Simulation summary

At the r2SCAN+rVV10 level, LiPbSb2 (P4/nmm) shows a volume per atom of 26.1 A^3/atom.
According to r2SCAN+rVV10, tetragonal SrSnSeS (#99) has a volume per atom of 27.8 A^3/atom.
At the r²SCAN level, tetragonal BaPt3P (#129) shows a volume per atom of 19.5 A^3/atom.
At the r²SCAN level, tetragonal SrOsSi3 (#107) shows a volume per atom of 18.4 A^3/atom.